Calculated properties

4H-SiC (P6₃mc), aluminum–titanium complex (Al_Si–Ti_Si), 4H polytype, charge -1, on the Si site with 4 C at 1.89 to 1.90 Å and the Si site with 4 C at 1.88 to 1.89 Å, atom: Al with 4 C at 1.97 to 1.98 Å, part of the defect by r²SCAN ΔSCF (remark: such values missed their lab check, which had only other elements) => Al 2p core-level shift with respect to Al_Si in the -1 charge state 0.08 eV, initial-state term of ΔEB(Al 2p) (reference: Al on the Si site, defect charge -1) 0.12 eV, Al 2p XPS shift due to final-state effects (referenced to aluminum substituting for silicon in the -1 charge state) -0.04 eV
amorphous Al2O3 on amorphous InGaZnO4, Al atom (bonded to 5 O at 1.78 to 1.93 Å; 4.7 Å from the defect's centre; 1.1 Å into the amorphous Al2O3 from the interface) at an O vacancy with added N (charge +5; 1.9 Å into the amorphous InGaZnO4 from the interface) in a stack by PBEsol ΔSCF on HSE06 geometries (remark: atoms' shifts narrowly missed their lab check; one small model of the interface; includes a wider rearrangement of the stack; an unsure alignment; atoms move off their sites; the passivant doesn't stay bonded at the defect; the frozen core made Al's shifts 12% off in test molecules) => XPS binding-energy shift of Al 2p from the same atom's defect-free value 0.83 eV, initial-state contribution to the Al 2p core-level shift relative to the same atom without the defect 0.87 eV, final-state relaxation contribution to the Al 2p BE shift vs. the same atom with no defect -0.04 eV
amorphous ZrO2 on amorphous Al2O3, Al atom (bonded to 4 O at 1.74 to 1.83 Å; 2.9 Å from the defect's centre; 1.7 Å into the amorphous Al2O3 from the interface) at an O vacancy (charge +2; 0.9 Å into the amorphous Al2O3 from the interface) in a stack by r²SCAN ΔSCF on HSE06 geometries (remark: atoms' shifts narrowly missed their lab check; one small model of the interface; includes a wider rearrangement of the stack; atoms move off their sites; the frozen core made Al's shifts 12% off in test molecules) => XPS binding-energy shift of Al 2p from the same atom's defect-free value 0.47 eV
MgO (magnesium oxide), aluminum–vacancy complex (Al_Mg–V_O), charge +1, atom: Al with 5 O at 1.94 to 1.98 Å, part of the defect by HSE06 ΔSCF on r²SCAN geometries (remark: such values missed their lab check, which had only other elements) => Al 2p core-level shift with respect to Al_Mg in the +1 charge state -0.59 eV
GaN (gallium nitride), aluminum–tin complex (Al_Ga–Sn_Ga), charge +1, atom: Al with 4 N at 1.87 to 1.91 Å, part of the defect by PBEsol ΔSCF on r²SCAN geometries (remark: such values missed their lab check, which had only other elements) => Al 2p core-level shift with respect to Al_Ga in the 0 charge state 0.42 eV
Si(001)–Al₂O₃ interface, Al atom (bonded to 4 O at 1.82 to 2.04 Å and 1 Al at 2.78 Å; 1.6 Å from the defect's centre; 2.5 Å into the amorphous Al2O3 from the interface) at an O vacancy (charge 0; 2.8 Å into the amorphous Al2O3 from the interface) in a stack by PBEsol ΔSCF on HSE06 geometries (remark: atoms' shifts narrowly missed their lab check; one small model of the interface; the frozen core made Al's shifts 12% off in test molecules) => Al 2p binding energy shift relative to the average inside the defect-free amorphous Al₂O₃ -0.62 eV, Al 2p initial-state shift with respect to the average binding energy in the interior of the amorphous Al₂O₃ without the defect 0.17 eV, core-hole screening part of the aluminum 2p XPS peak shift from the mean position inside the defect-free amorphous Al₂O₃ layer -0.79 eV
Al2O3 on GaN(0001), Al atom (bonded to 4 O at 1.76 to 1.81 Å; 2.3 Å from the defect's centre; 4.7 Å into the amorphous Al2O3 from the interface at the Ga face (0001) of GaN) at interstitial H (charge +1; 2.6 Å into the amorphous Al2O3 from the interface at the Ga face (0001) of GaN) in a stack by PBEsol ΔSCF on HSE06 geometries (remark: atoms' shifts narrowly missed their lab check; one small model of the interface; the glass has partly ordered; the frozen core made Al's shifts 12% off in test molecules) => Al 2p binding energy shift relative to the average inside the defect-free amorphous Al₂O₃ 0.65 eV, Al 2p initial-state shift with respect to the average binding energy in the interior of the amorphous Al₂O₃ without the defect 0.58 eV, core-hole screening part of the aluminum 2p XPS peak shift from the mean position inside the defect-free amorphous Al₂O₃ layer 0.07 eV
amorphous Al₂O₃ on an amorphous SiO₂ substrate, Al atom (bonded to 3 O at 1.80 Å; 1.8 Å from the defect's centre; 2.2 Å into the amorphous Al2O3 from the interface) at an O vacancy (charge +1; spin moment 1 μB; 2.6 Å into the amorphous Al2O3 from the interface) in a stack by HSE06 ΔSCF (remark: atoms' shifts narrowly missed their lab check; one small model of the interface; the mean of any spin-split line; the frozen core made Al's shifts 12% off in test molecules; not converged with the cell's size) => XPS binding-energy shift of Al 2p from the same atom's defect-free value 0.14 eV